Crystal, Case, Functional, Remark, "Core-level Hf 4f7/2 binding energy (from the vacuum level of the adsorbate-free surface, calibrated to one measured line) [eV]"
hydroxylated bixbyite Y2O3(111) surface with 3.1 bridging OH groups per nm², "Hf atom (in Cl3Hf; bonded to 3 Cl, and to 3 O of the surface) of reacted HfCl4 (split into Cl3Hf (on O and Y) and Cl (on Y)), at a coverage of 0.52/nm²", r²SCAN ΔSCF on r²SCAN+rVV10 geometries, "its lab check passed, but had no case like this; its calibration, in a metal, may not carry over; other products may be lower; less sure for a transition metal in a compound", 20.24
monoclinic HfO2(-111) hydroxylated to 2.3 bridged and 2.3 terminal OH groups/nm², "surface Hf atom (bonded to 7 O and H; 2.0 Å below the adsorbate-free surface's top heavy atom) beside intact adsorbed SiH3(NEt2), at a coverage of 0.76/nm²", PBEsol ΔSCF on r²SCAN+rVV10 geometries, "its lab check passed, but had no case like this; its calibration, in a metal, may not carry over; less sure for a transition metal in a compound", 21.03